{"formula": "wurtzite CdS", "sg": "P63mc", "case": "Ga on Cd's site", "xc": "r²SCAN+rVV10", "QTAIM charge of the Ga atom with the defect in the +1 charge state [e]": 1.36}
{"formula": "Zn(acac)* → Zn* + acac* on the Ir(111) surface", "case": "acac: acetylacetonate", "xc": "rev-vdW-DF2", "remark": "this method missed its lab check", "energy barrier for the surface reaction from the adsorbed initial state [eV]": 0.64}
{"formula": "GeAsSe", "sg": "Pnna", "case": "Si(Se) center", "xc": "r²SCAN+rVV10", "nearest-neighbor Si-Ge distance (charge state +2) [angstrom]": 2.34, "silicon displacement from the lattice site in the +2 charge state [angstrom]": 1.08, "nearest-neighbor Si-Ge distance (charge state 0) [angstrom]": 2.36, "silicon displacement from the lattice site in the 0 charge state [angstrom]": 0.75, "nearest-neighbor Si-Ge distance (charge state -1) [angstrom]": 2.42, "silicon displacement from the lattice site in the -1 charge state [angstrom]": 0.58}
{"formula": "elementary step cyclo[C(CHC)CHCHCHCHCH]* + O* -> cyclo[C(CHC)CHCCHCHCH]* + OH* on the Ru(10-11) surface", "xc": "optB88-vdW//rev-vdW-DF2", "remark": "not checked against measurements", "ΔE of reaction with adsorbates at infinite separation [eV]": 0.91}
{"formula": "aqueous reaction with reactants HF and GaCl2(PH2)(H2O) and products PH3 and GaFCl2(H2O)", "case": "undissociated species, c = 1 mol/L, pure H2O as implicit solvent only", "xc": "ωB97M-V/C-PCM//B3LYP-D4", "remark": "checked against only a few measurements", "reaction Gibbs energy Δ_rG at 25 °C [kJ/mol]": -42.8}
{"formula": "gas-phase adduct of MoF5 with HCl preceding protonolysis to MoClF4 and HF", "case": "multiplicity = 2", "xc": "ωB97X-D3(BJ)", "d(H–F) for the bond formed by the reaction [angstrom]": 2.49, "Mayer bond order of the new H–F bond made by the reaction": 0.00}
{"formula": "AlN(10-10), with one NH2 on each top Al and one H on each top N, after adsorbing 2.2 HCl per nm²", "case": "0.93 nm² surface cell", "xc": "r²SCAN+rVV10", "mean Bader charge (added Cl held by hydrogen bonds alone) [e]": -0.77}
{"formula": "O-site F in amorphous In-Ga mixed oxide ([In]:[Ga] = 1:2)", "case": "oxygen position formerly bound to gallium (1.82 Å) and indium (2.10, 2.21 Å), electron chemical potential at the CBM, atomic references ½F2 and ½O2", "xc": "DD-PBE0", "remark": "a learned potential made the glass; not checked against measurements; one site in one model", "energy of formation for charge state +1 [eV]": -0.42}
{"formula": "gas-phase reaction Nb(CH3O)5 → Nb(CH3O)3(HCHO) + CH3OH", "xc": "CCSD(T)//PBE0-D3(BJ)", "remark": "not checked against measurements", "reaction enthalpy at 298 K [kJ/mol]": 153.3}
{"formula": "OH-terminated α-cristobalite SiO2(101) with 4.9 single Si-OH groups per nm²", "case": "gain peak (mostly the O-H stretch of OH bonded to Si) in the infrared difference spectrum (after less before, reacting groups only, field normal to the surface, 20 cm-1 line width) of the step O-H* + Hf(OMe)4 → O-Hf(OMe)3* + MeOH, cell area 1.6 nm²", "xc": "r²SCAN+rVV10", "remark": "not checked against measurements; the product may have lower forms", "per-cell gain in infrared absorption intensity, given as that of one equally tall line [km/mol]": 7.1}
{"formula": "vitreous Si4O5N2", "case": "one He atom, energetically preferred site in one glass model, centered 2.94 Å from the nearest atom of the unperturbed network, closest approach He–O at 2.94 Å", "xc": "r²SCAN+rVV10", "remark": "not checked against measurements; a learned potential made the glass", "ΔE_sol (free gas → dissolved state, negative if exothermic) [eV]": -0.04, "zero-point energy correction to the solution energy [eV]": 0.02}
{"formula": "scandium-doped Hf0.5Zr0.5O2 in the polar Pca2_1 phase, Sc on 6.25% of cation sites with compensating V_O on 1.56% of O sites", "case": "(111) epitaxial film, biaxial strain of -3%, alloy modelled by one Hf15Zr15Sc2O63 SQS, spatially uniform switching via a tetragonal structure", "xc": "r2SCAN meta-GGA", "remark": "not checked against measurements", "energy of the switched state referenced to the as-built state, dopants staying on the same sites [meV per formula unit]": 2.5, "c-axis spontaneous polarization, half the polarization change on switching [μC/cm²]": 52.5}
{"formula": "monoclinic hafnium oxide", "case": "Mo hopping between interstitial positions, path: the lowest for long-range travel along one line, charge +2", "xc": "r2SCAN meta-GGA", "remark": "a rival form or path lies close; the supercell may bias an open shell's anisotropy; not checked against measurements", "diffusion barrier at -1.5% volume change under isotropic (hydrostatic) strain [eV]": 3.087, "diffusion barrier at +1.5% volume change under isotropic (hydrostatic) strain [eV]": 2.700, "hopping barrier for (001) biaxial strain of -2% [eV]": 3.166, "hopping barrier for (001) biaxial strain of +2% [eV]": 2.549, "diffusion barrier under uniaxial [100] loading, strain -1% [eV]": 3.010, "diffusion barrier under uniaxial [100] loading, strain +1% [eV]": 2.765}
{"formula": "CsK2", "sg": "P63/mmc", "case": "structure optimized with r2SCAN", "xc": "PBEsol + Boltzmann transport with a constant mean free path", "remark": "the same calculation in r2SCAN missed its lab check", "ordinary R_H at 295 K (H ∥ a, low-field limit, negative if electron-like) [×10⁻¹⁰ m³/C]": -7.02, "295 K low-field ordinary Hall coefficient (B along c, electrons negative, holes positive) [×10⁻¹⁰ m³/C]": 0.313, "ordinary Hall coefficient R_0 in the weak-field limit at 295 K, averaged over directions (negative for electron-like carriers) [×10⁻¹⁰ m³/C]": -4.58}
{"formula": "gas-phase silylation CoCp(CO)2 + SiH4 → Co(SiH3)(CO)2 + CpH", "xc": "transition-state theory with Eckart tunneling on ωB97M-V//ωB97X-D3(BJ)", "remark": "not checked against measurements; needs a change of spin, so may be far slower", "log10 of the per-collision reaction probability at 100 °C for the triplet pathway in the high-pressure limit": -26.2, "log10 of the per-collision reaction probability at 200 °C for the triplet pathway in the high-pressure limit": -21.2, "log10 of the per-collision reaction probability at 300 °C for the triplet pathway in the high-pressure limit": -17.9, "log10 of the per-collision reaction probability at 400 °C for the triplet pathway in the high-pressure limit": -15.6}
{"formula": "the gas-phase dissociative electron attachment e⁻ + RhF → Rh + F⁻", "xc": "r²SCAN-D4//ωB97X-D3(BJ)", "remark": "not checked against measurements; an electronic state is unsure; a ground state's spin is unsure; an atom's spin-orbit lowering may be too small", "thermodynamic energy threshold E_thr at 0 K [eV]": 0.75}
{"formula": "β-NbPd3", "case": "structure optimized with r2SCAN, axes chosen so that b > a > c", "xc": "HSE06 hybrid DFT", "ballistic-limit conductance per cross-sectional area, current crossing the (001) plane [×10¹⁵ S/m²]": 0.253, "ballistic-limit conductance per cross-sectional area, current crossing the (100) plane [×10¹⁵ S/m²]": 0.568, "ballistic-limit conductance per cross-sectional area, current crossing the (010) plane [×10¹⁵ S/m²]": 0.194, "ballistic-limit conductance per cross-sectional area, current crossing the (110) plane [×10¹⁵ S/m²]": 0.529, "ballistic-limit conductance per cross-sectional area, current crossing the (101) plane [×10¹⁵ S/m²]": 0.423, "ballistic-limit conductance per cross-sectional area, current crossing the (011) plane [×10¹⁵ S/m²]": 0.253}
{"formula": "gas-phase reaction TiHCl3 → TiHCl2 + Cl", "xc": "ωB97M(2)//PBE0-D3(BJ)", "BDE at 298 K [kJ/mol]": 409.7}
{"formula": "Ru adatom on pristine freestanding monolayer h-BN", "xc": "rev-vdW-DF2 on r²SCAN+rVV10 geometries", "remark": "the same calculation in r2SCAN+rVV10 missed its lab check; the top is a crossing of two electronic states", "saddle-point energy for permeation relative to the free atom [eV]": 3.80}
{"formula": "pristine mixed-dimer-terminated InP(001)-2×4", "case": "reaction Zn(C2H5)2(g) → ZnC2H5* + C2H5* (dissociative adsorption; ZnC2H5 goes to the P atom and C2H5 to the In atom) at the two atoms of one dimer (bare In and bare P), 2.77 nm² surface cell", "xc": "r²SCAN+rVV10", "Zn-P bond length of the newly formed bond in the product [angstrom]": 2.22, "C-In bond length of the newly formed bond in the product [angstrom]": 2.19}
{"formula": "EtI adsorbed on bare Cu(111)", "case": "non-dissociative adsorption, θ = 1.14 nm⁻²", "xc": "vdW-DF2", "remark": "the same calculation in r2SCAN+rVV10 missed its lab check", "ΔE_ads (negative means binding) [eV]": -0.44}
{"formula": "gallium nitride", "case": "Ge(N) center, spin state with total moment 0 μB for defect charge +5 and 1 μB for defect charge +4, metastable form of the defect at charge +5", "xc": "HISS", "remark": "it has rearranged away from the named sites; the same atoms are lower as another defect; one charge is never the lowest (negative U); an unsure charge correction; this method missed its lab check", "E(5+/4+) - E_VBM [eV]": 0.29, "E_CBM - E(5+/4+) [eV]": 3.77}
{"formula": "otherwise Cl-covered Si(001)-2×1", "case": "reaction Br* + H* → HBr(g) (recombinative desorption) at the two atoms of one dimer (Ge-Br and Ge-H), 2.36 nm² cell", "xc": "HSE06-D3(BJ)//r²SCAN+rVV10", "remark": "its k-points omit Γ, so the gap may be too wide", "theoretical initial band gap E_g of the thin slab with its surface states [eV]": 2.30, "E_HOMO (slab, vs. vacuum, before reaction) [eV]": -6.66, "pre-reaction slab LUMO (vs. vacuum) [eV]": -4.36, "theoretical band gap of the thin slab at the transition state (surface states included) [eV]": 2.09, "theoretical band gap of the thin slab after the reaction step (surface states included, any gas-phase product removed) [eV]": 1.65, "highest occupied orbital energy E_HOMO of the reacted slab (vacuum level at zero, any gaseous product desorbed) [eV]": -6.48}
{"formula": "LaFCl⁻ formation by electron attachment to gas-phase LaFCl2 with loss of a neutral chlorine atom", "xc": "CCSD(T)//ωB97X-D3(BJ)", "remark": "not checked against measurements", "thermodynamic energy threshold E_thr at 0 K [eV]": 3.98}